Simulation summary

PBEsol run on Ge7Si [P3m1], Ga-on-Ge substitution (site 2 of 7), 14.3% Ga finished: calculated energy separation between the highest filled and lowest empty states = 0.000 eV